Within DFT-HSE06, an oxygen divacancy in α-quartz silica (space group P3221) (remark: v_O–v_O(+2) may not be converged) is found to have a pairing energy for V_O (q = 0) + V_O (q = +2) ⇌ (V_O–V_O) (q = +2) (isolated defects minus complex) of 0.92 eV.
Within DFT-r2SCAN, a defect pair of a C substitutional on O and a Ti substitutional on Ga in β-gallium oxide (space group C2/m) is found to have a pairing energy for C_O (q = 0) + Ti_Ga (q = +1) ⇌ (C_O–Ti_Ga) (q = +1) (isolated defects minus complex) of -0.02 eV and a pairing energy for C_O (q = -1) + Ti_Ga (q = 0) ⇌ (C_O–Ti_Ga) (q = -1) (isolated defects minus complex) of 0.92 eV.
A defect pair of an Al substitutional on Hf and a Ti substitutional on Hf in monoclinic hafnium oxide (space group P21/c) was studied in DFT-HSE06, where its pairing energy for EF at midgap (isolated defects minus complex) equals 0.13 eV, its pairing energy for EF at the CBM (isolated defects minus complex) equals -0.20 eV and its pairing energy for neutral pair from neutral constituents (isolated defects minus complex) equals 0.16 eV.
Ga on Si's site next to Pt on Si's site in diamond cubic Si (space group Fd-3m) was studied in DFT-HSE06, where its pairing energy for EF at the VBM (isolated defects minus complex) equals 1.15 eV, its pairing energy for EF at midgap (isolated defects minus complex) equals 0.57 eV, its pairing energy for EF at the CBM (isolated defects minus complex) equals 0.07 eV and its pairing energy for neutral pair from neutral constituents (isolated defects minus complex) equals 1.14 eV.